Computed values

KTlCdSnTe4 [I222, orthorhombic] was studied in revTPSS, where its formation energy equals -0.50 eV/atom.

Within RPA@r2SCAN, Ti3Ge [Pm-3n] is found to have a formation energy of -0.40 eV/atom.